ωB97M-V/SMD//B3LYP-D4 predicts that the sixth intermediate in the aqueous cleavage of the Si-N bond of Si(NH2)3-N(CH3)SiH3 (a cluster model of SiCN) by HF with H3O⁺ (3 further explicit waters, etchant at 1 mol/L, its parts already together, associative path; at this point: adduct) has a Wiberg bond index of the Si–N bond to the leaving group of 0.42, a charge of the central Si in Knizia's intrinsic atomic orbital scheme of 1.76 e and a net atomic charge of the leaving N from IAO population analysis of -0.76 e.
ωB97M-V/SMD//B3LYP-D4 predicts that the fourth intermediate in the aqueous cleavage of the Si-N bond of Si(OH)2-NH in the ring Si(OH)2NH(SiH2NH) (a cluster model of silicon nitride) by water (helped by H3PO4) (3 further explicit waters, etchant at 1 mol/L, associative path; at this point: adduct) has a Wiberg bond index of the Si–N bond to the leaving group of 0.40, a charge of the central Si in Knizia's intrinsic atomic orbital scheme of 1.80 e and a net atomic charge of the leaving N from IAO population analysis of -0.95 e.